Calculated properties

Mg<sub>2</sub>AgGaS<sub>4</sub>(100) surface [I-42m], 8.5 Å film by LDA => electron affinity 4.75 eV
Ba<sub>3</sub>As [R-3m] by PBEsol => lowest optical phonon at the zone centre (negative if imaginary) 13.46 cm⁻¹
W<sub>4</sub>Ir<sub>3</sub>RhNi<sub>16</sub> [P-43m] by r2SCAN => volume 11.6 Å³/atom
Ni<sub>3</sub>Si (trinickel silicide) [I4/mmm], (100) surface plane, 3.5 Å film by LDA => work function 4.75 eV
CrSn<sub>2</sub> [Fddd] by TASK (remark: not the ground state) => density of states within about 0.4 eV of the Fermi level 0.475 states/eV per atom, spin polarisation near the Fermi level 9.41 %, largest spin moment on one atom 3.888 μB
LiZrPtGa [F-43m], neutral Zr monovacancy, 32-atom cell, from the pure elements by PBEsol => defect formation energy 2.15 eV
Ba<sub>2</sub>BiNbO<sub>6</sub> [R3], neutral Ba monovacancy (site 2 of 2), 30-atom cell, from the pure elements by PBEsol => defect formation energy 6.44 eV
Zn3CdAs4O14 [P1] by MACE-MPA-0 (machine-learned potential) => volume 13.0 Å³/atom
SrCa5S6 [C2/m], Se substituting for S (site 1 of 2), 1 in 18 by HSE06 => calculated widest gap near the Fermi level 3.387 eV, calculated gap between filled and empty levels 3.387 eV
InAlNSb [P3m1], neutral Sb-on-In antisite (3-fold site), 32-atom cell, from the pure elements by LDA (remark: doubtful: it includes the strain energy of another functional's geometry) => defect formation energy 1.33 eV
Ti6ZnAs2 [P-62m], (10-10) surface, 5.9 Å film by PBEsol => work function 3.96 eV
Ta<sub>3</sub>NbW<sub>8</sub> [P3m1] by rev-vdW-DF2 => density of states within about 0.4 eV of the Fermi level 0.501 states/eV per atom
In<sub>2</sub>AlAs<sub>3</sub>(110) surface [C222<sub>1</sub>], 11.3 Å film by rMS-RPBEl => ionization energy 4.56 eV
LaCuAlSi<sub>2</sub>(100) surface [I-4m2], 4.1 Å film by WC (remark: doubtful) => density of states within about 0.2 eV of the Fermi level 0.750 states/eV per atom
Zn<sub>3</sub>Ga<sub>2</sub>Sn<sub>3</sub>N<sub>8</sub> [P-4], C atom occupying a N lattice site (next to 1 Ga, 2 Sn and 1 Zn), 6.25% C by r2SCAN => lattice constant a 4.692 Å, lattice constant c 9.448 Å, mean distance from the doped site to its 4 nearest neighbours 2.059 Å, change in volume per atom 0.326 %
Zr<sub>4</sub>Ru<sub>7</sub>Si<sub>6</sub> [Im-3m], neutral Ru monovacancy (12-fold site), 34-atom cell by r2SCAN+D3(BJ) => density of states within about 0.4 eV of the Fermi level 0.558 states/eV per atom
ZrTiSn [P4/nmm], (100) surface, 9.9 Å film by r2SCAN+SOC => work function 3.92 eV
LaPd<sub>2</sub>Sn<sub>2</sub> [C2/m] by HSE06 (remark: doubtful: it includes the strain energy of another functional's geometry) => energy of formation -0.96 eV/atom
TiRhAs [F-43m], (110) surface, 4.1 Å film by N12-SX => ionization energy 4.26 eV
Y<sub>3</sub>ZnAl<sub>2</sub>(10-10) surface [P-3m1], 4.4 Å film by r2SCAN => work function 3.24 eV
Pt3Ni [Pmmm], (110) surface, 8.8 Å film by LDA => work function 5.74 eV
TiS3, neutral S-on-Ti antisite in a sheet, 32-atom cell by HSE06 => height between the outermost atoms 5.797 Å, mean outward shift of the defect site's first shell of neighbours 0.101 Å, largest shift of a host atom 0.227 Å
PdNiCu<sub>4</sub> [P4/mmm] by EAM (force field) (remark: doubtful: it relaxed to a cell whose proportions differ from the given one's by over 8%) => bulk modulus 132 GPa
GeSi<sub>5</sub> [Pmm2] by r2SCAN => calculated widest gap near the Fermi level 0.663 eV, calculated gap between filled and empty levels 0.663 eV
SrPd<sub>2</sub>InSn(100) surface [P4/nmm], 7.0 Å film by r2SCAN => surface energy 0.87 J/m2
Be<sub>3</sub>CdZn<sub>3</sub>S<sub>7</sub> [R3m], neutral Li interstitial defect, 42-atom cell, from the pure elements by HSE06 (remark: doubtful: it includes the strain energy of another functional's geometry) => defect formation energy 0.90 eV
SnO (tin(II) oxide) [Pca2<sub>1</sub>], atomically thin sheet, 2 layers by r2SCAN+rVV10 => ionization energy 5.37 eV; vs observed: SnO (P4/nmm): ionisation energy = 4.65 eV (film, p-type, measured in air, photoelectron spectroscopy in air)
pyrite-type GeN<sub>2</sub> by SCAN0 => calculated widest gap near the Fermi level 4.966 eV, calculated gap between filled and empty levels 4.966 eV
V6Cu3Ag [Amm2] by PBEsol (remark: doubtful: it relaxed to a cell whose proportions differ from the given one's by over 8%) => energy of formation 0.07 eV/atom
L12 PdCu<sub>3</sub>(311) surface [Pm-3m], 6.6 Å film by optB86b-vdW => calculated band gap 0.00 eV; vs observed: bulk PdCu3 (Fm-3m): band gap = 0 eV (a metal, no gap)
Sc<sub>6</sub>Se<sub>5</sub>S(010) surface [C2/m], 11.4 Å film by SevenNet-l3i5 (machine-learned potential) => surface energy 0.65 J/m2
Mg11YCu [C2/m] by PBEsol => energy of formation -0.02 eV/atom